Simulation summary

Compound	Case	Theory	Remark	ΔEB(Hf 4f7/2) relative to the substrate line [eV]	Initial-state component of the Hf 4f7/2 binding energy shift with respect to the substrate line [eV]	Final-state term of ΔEB(Hf 4f7/2) relative to the substrate peak [eV]
hydroxyl-covered monoclinic HfO₂(-111) with OH densities of 2.3 nm⁻² (terminal) and 2.3 nm⁻² (bridging)	surface Hf atom (bonded to 6 O, and to N of the adsorbate; 1.5 Å below the adsorbate-free surface's top heavy atom) beside intact adsorbed ZrCp(NMe2)3, adsorption density 0.76 nm⁻²	r²SCAN ΔSCF on r²SCAN+rVV10 geometries	its lab check passed, but had no case like this; less sure for a transition metal in a compound	0.09	0.11	-0.02